First-principles data

We ran r²SCAN+rVV10 on antipolar orthorhombic (Pbca) Hf0.5Zr0.5O2 with Ge on 6.25% of the cation sites and Ce on 6.25% of the cation sites (stress-free, one quasi-random Hf14Zr14Ge2Ce2O64 cell) and found that its effective number of nearest neighbors of Ce is 6.6, its average bond length lav of Ce is 2.262 Å, its effective number of nearest neighbors of O is 3.3 and its average bond length lav of O is 2.128 Å. When cerium-doped Hf₀.₅Zr₀.₅O₂ in the polar Pca2_1 phase, Ce on 12.5% of cation sites (+2% biaxial strain relative to the polar phase's (111) plane, lowest-energy orientation for this phase, one Hf₁₄Zr₁₄Ce₄O₆₄ SQS cell) is calculated with r²SCAN+rVV10, the effective number of nearest neighbors of Ce is 6.7, the average bond length lav of Ce is 2.282 Å, the effective number of nearest neighbors of Hf is 6.7, the average bond length lav of Hf is 2.147 Å, the effective number of nearest neighbors of Zr is 6.6 and the average bond length lav of Zr is 2.156 Å.